First-principles data

Compound, Symmetry, Case, Functional, Result
NaGaTe2, I4/mcm, (211) surface, r²SCAN, γ_surf 0.24 J/m²
tetragonal YFeSi, P4/nmm, -, r²SCAN+rVV10, cell volume per atom 18.2 Å³ per atom
rhombohedral CaBi2Te4, R-3m, -, HSE06+D3, heat of formation -0.70 eV per atom
cubic Rb3Pt4Tl4, I-43m, -, r²SCAN+rVV10, cell volume per atom 27.3 Å³ per atom
monoclinic nickel metavanadate(100) surface, C2/m, on: anion, r²SCAN+U, E_ads(H) on an anion -0.82 eV
monoclinic Y2Sc3Rh2, C2/c, -, r²SCAN, bulk modulus B0 76 GPa
tetragonal AgBSe2, I-42d, -, HSE, calculated minimum vertical gap between the valence and conduction bands 2.62 eV; calculated Eg (with SOC) 2.58 eV
monoclinic Rb2Bi4Se7, P2_1/m, -, r²SCAN+rVV10, total magnetic moment per atom 0.00 μB per atom
NdNiRu, Imma, (011) surface, r²SCAN, workfunction 2.69 eV
TiGeO3, I4/m, -, HSE, total magnetic moment per atom 0.00 μB per atom
rhombohedral Mn2FeTaO6, R3, -, r²SCAN+U, bulk modulus B0 168 GPa
Hf5N4, C2/m, "neutral N vacancy, N-rich", r²SCAN, formation energy 3.50 eV